Relaxed structures from a DFT study of cyclo[CCHCH(O)CHCH] adsorbed on Pt(111)

They can include metastable forms and reference structures, such as a clean host or a free molecule. Learned potentials proposed many of the starting structures, and made any amorphous part.

A slab (C5H4OPt76), relaxed in rev-vdW-DF2 with the first 38 atoms held:
86
Lattice="12.1874 0 0 -6.0937 10.5546 0 0 0 22.5" pbc="T T F"
Pt 0 0 6
Pt 4.811 0.555 6
Pt 9.622 1.111 6
Pt 2.245 1.667 6
Pt 7.056 2.222 6
Pt -0.321 2.777 6
Pt 4.49 3.333 6
Pt 9.301 3.889 6
Pt 1.924 4.444 6
Pt 6.735 5 6
Pt -0.641 5.555 6
Pt 4.169 6.111 6
Pt -3.207 6.666 6
Pt 1.604 7.222 6
Pt 6.414 7.777 6
Pt -0.962 8.333 6
Pt 3.849 8.888 6
Pt -3.528 9.444 6
Pt 1.283 9.999 6
Pt 3.207 0.37 8.283
Pt 8.018 0.926 8.283
Pt 0.641 1.481 8.283
Pt 5.452 2.037 8.283
Pt 10.263 2.592 8.283
Pt 2.886 3.148 8.283
Pt 7.697 3.703 8.283
Pt 0.321 4.259 8.283
Pt 5.132 4.814 8.283
Pt -2.245 5.37 8.283
Pt 2.566 5.925 8.283
Pt 7.377 6.481 8.283
Pt 0 7.036 8.283
Pt 4.811 7.592 8.283
Pt -2.566 8.147 8.283
Pt 2.245 8.703 8.283
Pt -5.132 9.258 8.283
Pt -0.321 9.814 8.283
Pt 4.49 10.369 8.283
Pt 1.628 0.189 10.535
Pt 11.248 1.291 10.523
Pt 8.678 2.405 10.526
Pt 1.315 2.956 10.524
Pt 6.1 3.519 10.523
Pt -1.262 4.078 10.521
Pt 3.544 4.62 10.532
Pt 8.351 5.188 10.529
Pt 5.778 6.305 10.527
Pt -1.58 6.872 10.547
Pt -4.151 7.968 10.532
Pt 5.46 9.076 10.52
Pt 6.428 0.719 10.615
Pt 3.896 1.817 10.604
Pt 0.983 5.754 10.556
Pt 3.187 7.406 10.591
Pt 0.661 8.541 10.601
Pt -1.898 9.637 10.562
Pt 2.868 10.186 10.598
Pt 0.049 0.015 12.836
Pt 9.743 1.183 12.825
Pt 7.096 2.322 12.773
Pt -0.272 2.807 12.822
Pt 9.34 3.916 12.825
Pt 1.963 4.431 12.823
Pt 6.763 5.035 12.831
Pt -0.629 5.53 12.813
Pt 4.229 6.116 12.833
Pt -3.2 6.659 12.825
Pt 6.464 7.783 12.832
Pt -0.973 8.259 12.844
Pt 3.981 8.886 12.825
Pt -3.528 9.448 12.817
Pt 2.232 1.703 12.853
Pt 4.516 3.391 12.85
Pt 1.672 7.194 12.908
Pt 4.72 0.649 13
Pt 1.499 10.069 13.026
C -0.472 10.291 14.491
C -0.628 8.864 14.81
O 1.258 7.186 14.888
C 6.925 0.199 14.96
H 7.181 1.238 15.178
C 1.635 9.603 15.192
C 0.747 8.38 15.391
H -1.525 8.567 15.37
H 2.647 9.636 15.598
H 0.637 8.214 16.486

A slab (C5H4OPt76), relaxed in rev-vdW-DF2 with the first 38 atoms held:
86
Lattice="12.1874 0 0 -6.0937 10.5546 0 0 0 22.5" pbc="T T F"
Pt 0 0 6
Pt 4.811 0.555 6
Pt 9.622 1.111 6
Pt 2.245 1.667 6
Pt 7.056 2.222 6
Pt -0.321 2.777 6
Pt 4.49 3.333 6
Pt 9.301 3.889 6
Pt 1.924 4.444 6
Pt 6.735 5 6
Pt -0.641 5.555 6
Pt 4.169 6.111 6
Pt -3.207 6.666 6
Pt 1.604 7.222 6
Pt 6.414 7.777 6
Pt -0.962 8.333 6
Pt 3.849 8.888 6
Pt -3.528 9.444 6
Pt 1.283 9.999 6
Pt 3.207 0.37 8.283
Pt 8.018 0.926 8.283
Pt 0.641 1.481 8.283
Pt 5.452 2.037 8.283
Pt 10.263 2.592 8.283
Pt 2.886 3.148 8.283
Pt 7.697 3.703 8.283
Pt 0.321 4.259 8.283
Pt 5.132 4.814 8.283
Pt -2.245 5.37 8.283
Pt 2.566 5.925 8.283
Pt 7.377 6.481 8.283
Pt 0 7.036 8.283
Pt 4.811 7.592 8.283
Pt -2.566 8.147 8.283
Pt 2.245 8.703 8.283
Pt -5.132 9.258 8.283
Pt -0.321 9.814 8.283
Pt 4.49 10.369 8.283
Pt 1.629 0.187 10.523
Pt 11.237 1.316 10.523
Pt 3.88 1.836 10.525
Pt 8.656 2.429 10.523
Pt 1.295 2.974 10.523
Pt 6.101 3.517 10.536
Pt -1.28 4.103 10.534
Pt 3.542 4.63 10.528
Pt 8.329 5.205 10.54
Pt -1.632 6.868 10.547
Pt 5.479 9.074 10.537
Pt -1.922 9.614 10.545
Pt 2.899 10.192 10.548
Pt 6.456 0.693 10.614
Pt 0.969 5.779 10.566
Pt 5.773 6.313 10.577
Pt 3.214 7.419 10.555
Pt -4.226 7.962 10.636
Pt 0.659 8.51 10.615
Pt 0.067 0.094 12.783
Pt 4.823 0.56 12.844
Pt 9.636 1.25 12.798
Pt 2.272 1.683 12.821
Pt 7.066 2.262 12.84
Pt -0.308 2.839 12.823
Pt 4.505 3.297 12.824
Pt 9.307 3.951 12.835
Pt 1.916 4.424 12.808
Pt 6.753 5.012 12.836
Pt -0.639 5.591 12.835
Pt 4.15 6.008 12.82
Pt -0.968 8.339 12.848
Pt 3.87 9.075 12.759
Pt -3.226 6.704 12.87
Pt -3.515 9.472 12.861
Pt 1.657 7.2 12.976
Pt 1.299 10.012 12.998
Pt 6.373 7.826 13.141
C 4.81 7.992 14.467
C 3.943 6.81 14.727
C 2.529 7.319 14.905
C 4.086 9.172 14.87
O 1.666 9.706 14.979
H 4.55 10.107 15.193
H 4.314 6.044 15.424
C 2.668 8.803 15.359
H 1.885 6.697 15.541
H 2.646 8.823 16.473
